First-principles data

IrO* dissociation to Ir* and O* on the Ir(111) surface
functional: optB88-vdW//rev-vdW-DF2
remark: this method puts whole depositions too far uphill
ΔE_rxn (species adsorbed separately): 0.98 eV

elementary step Al(N(CH3)2)3* + TaBr5* → Al(N(CH3)2)3Br* + TaBr4* over Al3Ta(110) with Al termination
functional: rev-vdW-DF2
length of the breaking Ta-Br bond in the transition state: 3.04 Å
length of the forming Al-Br bond in the transition state: 2.88 Å
imaginary frequency of the transition state (magnitude, rigid slab): 68 cm^-1
total net Bader charge of the adsorbed species in the TS geometry: -2.37 e
ΔZPE‡ (forward): 0.02 eV

BuOH adsorbed on hydroxylated α-Al2O3(0001), with 15.3 bridging OH per nm², molecularly adsorbed at 0.73 per nm²
functional: rev-vdW-DF2//r2SCAN+rVV10
remark: not checked against measurements
adsorption energy (negative if bound): -0.88 eV

ion-pair production in the gas phase (e + ZnH(CF3) → ZnH⁺ + CF3⁻ + e)
functional: CCSD(T)//ωB97X-D3(BJ)
remark: not checked against measurements
0 K thermochemical threshold energy: 9.36 eV

gaseous As(CF3)2, name: bis(trifluoromethyl)arsenic
functional: ωB97M-V//ωB97X-D3(BJ)
energy change of the cation on relaxation from the neutral geometry (with rearrangement): -1.21 eV
E(anion, optimized) − E(anion, neutral geometry): -0.20 eV

Ru self-diffusion along the coincidence interface of Ru(0001) with TiN(001), matched at 16:11 surface cells, rotated by 4.3°, TiN strained by 3.1% and -0.2%
functional: DFT (PBEsol)
remark: the same calculation in r2SCAN missed its lab check; an idealized interface
Arrhenius activation energy for diffusion along [2-1-10], including any point-defect formation term: 2.64 eV
Arrhenius activation energy for diffusion along [01-10], including any point-defect formation term: 2.64 eV
activation energy in the easiest direction minus the bulk value: -2.92 eV

indium(III) phosphide (F-43m, cubic), under uniaxial compression along [100], all other stress components relaxed
functional: r2SCAN meta-GGA
energy increase ΔE over the unstrained state at 0.8% compressive strain: 0.3 meV/atom
energy increase ΔE over the unstrained state at 2% compressive strain: 1.9 meV/atom
energy increase ΔE over the unstrained state at 4% compressive strain: 7.3 meV/atom
energy increase ΔE over the unstrained state at 6% compressive strain: 16.1 meV/atom
energy increase ΔE over the unstrained state at 8% compressive strain: 28.0 meV/atom
energy increase ΔE over the unstrained state at 10% compressive strain: 42.5 meV/atom

gaseous Mo(CO)2(PH3), name: dicarbonyl(phosphine)molybdenum
functional: ωB97M-V//ωB97X-D3(BJ)
remark: not checked against measurements; a ground state's spin is unsure
IP_ad: 6.84 eV

aqueous cleavage of the Si-Si bond of SiH2-SiH2 in the ring SiH2(SiH2)3 (a cluster model of amorphous silicon) by water, direct reaction in pure water with 3 more waters included explicitly, no intermediate adduct
functional: DLPNO-CCSD(T)/CBS//B3LYP-D4 plus ωB97M-V/SMD solvation
remark: this method missed its lab check; the change with temperature is unreliable
log10 of the reaction rate per bond in 1/s from the Eyring equation for pure water at 80 °C: -3.6
log10 of the reaction rate per bond in 1/s from the Eyring equation for pure water at 160 °C: -1.9

Hf0.5Zr0.5O2 (orthorhombic) between two W(001) contacts, O atom (bonded to 1 Hf at 2.10 Å and 2 Zr at 2.12 to 2.17 Å; 3.9 Å into the orthorhombic Hf0.5Zr0.5O2 from the electrode's outer plane that the polarization points away from) in a stack
functional: PBEsol ΔSCF on r2SCAN geometries
remark: atoms' shifts narrowly missed their lab check; one small model of the interface; the shift's zero is unsure by a few tenths of an eV
O 1s CLS (ref. mean BE in o-Hf0.5Zr0.5O2, 3–5.5 Å away from the metal): -0.45 eV
initial-state part of the O 1s shift (relative to the mean line 3 to 5.5 Å from the metal in the orthorhombic Hf0.5Zr0.5O2): -0.32 eV
final-state (screening) part of the O 1s shift (relative to the mean line 3 to 5.5 Å from the metal in the orthorhombic Hf0.5Zr0.5O2): -0.13 eV

a-InGaZnO4 (cooling rate 270 K/ps), In atom (bonded to 4 O and 1 H; to 4 O without the defect; 1.97 Å from the defect) at interstitial H (charge -1; as H on metal; nearest metals Ga at 1.7 Å, In at 2.0 Å, In at 2.7 Å, Ga at 3.1 Å and Ga at 3.1 Å)
functional: r2SCAN meta-GGA
remark: not checked against measurements; a learned potential made the glass; usually not the lowest form at this charge; without the cell's charged background, about 0.2 eV higher per unit of positive charge; with the core hole its sign may differ
initial-state In 1s binding energy relative to the average for indium in the defect-free film: -0.17 eV
initial-state indium 1s core-electron binding energy minus that of the same atom without the defect: -0.23 eV

the Ca adatom on Ca/Si-terminated R-3m CaSi2(11-20), top atoms shifted to the lowest form found in the cut's own cell
functional: DFT (PBEsol)
remark: the same calculation in r2SCAN missed its lab check on pure metals' adatoms; its lowest form is Si vacancy plus Si adatom plus Ca adatom; a lower path may exist; may include the magnetism of the slab's underside; uses lower magnetic states in which it wasn't relaxed; this form of the face wouldn't be stable in equilibrium
migration barrier parallel to [1-10]: 1.11 eV
effective diffusion barrier along [1-10], formation energy plus migration barrier, stoichiometric crystal at 300 °C: 1.67 eV
migration barrier along [1-10] relative to the lowest metastable state on the path: 0.93 eV
height of the saddle point above the unreconstructed defect for motion along [1-10]: 0.86 eV
migration energy barrier transverse to [1-10]: 1.37 eV
diffusion activation energy Q = E_f + Em across [1-10], stoichiometric crystal at 300 °C: 1.93 eV

Pca2_1 ZrO2 (001) slab in vacuum (3 cation layers), polar axis: c, supercell: 1×2, negative-to-positive face transfer: 1 O²⁻ per 53 Å²
functional: r2SCAN on r2SCAN+rVV10 geometries
remark: not checked against measurements; it may have no barrier to the lower form; rough, as the bare film leaves this phase; only metastable
reaction energy per pair of charges placed on the surfaces, relative to the clean slab (negative if favourable): 3.126 eV

gas-phase dissociation Ti(NEtMe)2 → Ti(NEtMe) + NEtMe
functional: r2SCAN-D4//ωB97X-D3(BJ)
remark: not checked against measurements; a ground state's spin is unsure
bond dissociation energy (BDE) at 0 K: 3.49 eV

gas-phase dissociation c-C5F8 → C5F7 (SMILES F[C]1C(F)=C(F)C(F)(F)C1(F)F) + F, parent molecule: octafluorocyclopentene
functional: PBE0-D3(BJ)//ωB97X-D3(BJ)
remark: not checked against measurements
bond dissociation energy (BDE) at 0 K: 4.32 eV

gaseous IrS2⁺, rearranged, cation of: iridium disulfide
functional: ωB97M-V//ωB97X-D3(BJ)
remark: a ground state's spin is unsure; spin-contaminated
GS spin multiplicity: 1

the gas-phase dissociative electron attachment e⁻ + La(SiH3)Cl2 → La(SiH3)Cl⁻ + Cl
functional: PBE0-D3(BJ)//ωB97X-D3(BJ)
remark: not checked against measurements
0 K thermochemical threshold energy: 3.93 eV

reaction CF3CO(g) + e⁻ → CF2CO⁺(g) + F(g) + 2e⁻, parent molecule: trifluoroacetyl radical
functional: ωB97M-V//ωB97X-D3(BJ)
remark: not checked against measurements
0 K thermochemical threshold energy: 13.13 eV

dissociative electron capture by gaseous SnBr3I to give SnBr3⁻ and atomic iodine
functional: ωB97M-V//ωB97X-D3(BJ)
remark: not checked against measurements
0 K thermochemical threshold energy: -1.74 eV

indium(III) arsenide (F-43m, cubic), coherent twin interface on the (111) plane, rotational twin
functional: LDA on r2SCAN geometries
remark: not checked against measurements
planar fault energy: 17.1 mJ/m²

5-layer stack of WSe2 in AbA CaC BcB AbA BaB stacking, atomic planes listed from the bottom, A/B/C for anions and a/b/c for cations
functional: r2SCAN+rVV10
remark: not checked against measurements
energy of the conduction band bottom at 0.53 of the Γ-to-K line with the top-side vacuum level set to zero: -3.788 eV
fraction of the CBM probability density in layer 1 from the bottom: 2 %
fraction of the CBM probability density in layer 2 from the bottom: 8 %
fraction of the CBM probability density in layer 3 from the bottom: 24 %
fraction of the CBM probability density in layer 4 from the bottom: 43 %
fraction of the CBM probability density in layer 5 from the bottom: 23 %

the reaction TiF* + H* → Ti* + HF* on Si-terminated C54-TiSi2(111)
functional: rev-vdW-DF2
remark: this method puts whole depositions too far uphill
ΔE_rxn (species adsorbed separately): 2.20 eV

clean W(110), reaction phenol → C6H5O* + H* (by C-H scission), lateral cell area: 1.13 nm²
functional: rev-vdW-DF2//r2SCAN+rVV10
remark: not checked against measurements
E(adsorbed products) − E(separated reactants): -2.73 eV

4H-SiC (P63mc), Rh on Si's site, on the 2b site with 4 C neighbours at a mean 1.89 Å, with the pure elements as reservoirs
functional: r2SCAN with HSE06 band edges
remark: not checked against measurements
formation energy ΔEf with the Fermi level at the center of the bandgap: 4.30 eV
most stable charge state with the Fermi level at midgap: 1 e

amorphous Si3N4 with surface densities of 4.3 NH2 and 4.3 NH per nm², reaction Ru(tmm)(CO)3 → Ru(tmm)(CO)2* + CO (Ru(tmm)(CO)3 = tricarbonyl(trimethylenemethane)ruthenium) at a full inhibitor layer of butylamine (bound by BuNH2 → C4H11N*; 1.7 per nm²), less one molecule per cell,, lateral cell area: 1.16 nm²
functional: ωB97M-V//r2SCAN+rVV10
remark: not checked against measurements; a lower path may exist; an unconfirmed saddle; its edge-sharing tetrahedra may be unusually reactive; one patch of a glass that a learned potential made; other bonds change too; the slab has a lower form; the top may be a constrained point on the way into the layer
ETS relative to the separated reactants: 0.76 eV
activation barrier from the adsorbed state: 1.57 eV
shift of the transition-state energy by the inhibitor, inhibited less uninhibited surface, each at its best site: -0.09 eV

amorphous SiO2 film surface carrying 4.1 fluorine atoms per nm², reaction Si* + F* + Ga(NMe2)3(g) → Si(NMe2)* + GaF(NMe2)2(g) at a top Si atom (originally bonded to 3 O and 1 F), lateral cell area of 1.45 nm²
functional: HSE06-D3(BJ)//r2SCAN+rVV10
remark: not checked against measurements; a state may be metastable; one patch of a glass that a learned potential made
reaction energy of the ligand's uptake: -0.05 eV

H⁺ dissociation from aqueous [B(HO2)(OH)3]⁻ to form [B(O2)(OH)3]²⁻, ligand, in any protonation state: peroxide
functional: ωB97M-V/SMD//B3LYP-D4 with 12 explicit outer waters plus a DLPNO-CCSD(T) correction found without them
remark: the same calculation in ωB97M-V/SMD missed its lab check; the method's mean absolute error on like measurements is 1.9 log units
−log₁₀ Ka (T = 25 °C): 11.7

diplatinum silicide (I4/mmm, tetragonal), randomly distributed Pt_Si substitutional defects, 18% of Si sites, equivalent to 6.1 per 100 total lattice sites
functional: r2SCAN on PBEsol geometries
remark: even the perfect host changes shape in PBEsol, so it may not keep this structure; a cell changed shape, which a film might not allow
N(EF): 0.36 states/(eV atom)

GaN:Sn (P6₃mc) with [Sn] = 9.2×10²⁰ cm⁻³ (2.08% of Ga sites), neutral dopants arranged periodically, fixed undoped r2SCAN cell, without spin-orbit interaction
functional: TASK on r2SCAN geometries
remark: not checked against measurements
EV(doped) − EV(undoped) with the host cores aligned: -0.036 eV
unfolded spectral weight of the valence band maximum: 99 %
Sn contribution to the valence band maximum: 0.2 %
CBM energy of the doped crystal relative to the pristine CBM, after alignment at the host cores: -0.166 eV
unfolded spectral weight of the conduction band minimum: 97 %
Sn character of the CBM: 3.3 %

Si(100)-(2×1), with one H on each dimer atom, etch step (*Si)2(*SiH)SiH + H2(g) → (*Si)2SiH2 + *SiH2 (H2 breaking the Si-Si dimer bond), 1.18 nm² cell
functional: ωB97M-V//r2SCAN+rVV10
remark: not checked against measurements
reactant adsorption energy before reaction (negative means binding): -0.06 eV
energy of the product relative to the separated reactants: -0.33 eV

P21/c-phase HfO2 with 75% Zr on cation sites, the dopants filling adjacent cation planes in turn, with the plane normal along the polar phase's b axis, Zr24Hf8O64 supercell, zero stress
functional: HSE06 on r2SCAN+rVV10 geometries
computed band-gap energy (counting any defect levels): 5.31 eV

ordered Hf0.5Zr0.5O2 (Pc, monoclinic), nearest-neighbor H_i–H_i pair, ordered alloy, lowest-energy configuration for each charge state
functional: r2SCAN meta-GGA
remark: the pair may not be bound; not checked against measurements
lowest principal value of the elastic dipole tensor for q = +2, EF = E_VBM (positive = expansive): -0.8 eV
median eigenvalue of Pij for q = +2 and EF = Ev (positive = lattice expansion): 8.2 eV
highest elastic dipole principal value for the defect with charge +2, Fermi level at the top of the valence band (expansion positive): 8.9 eV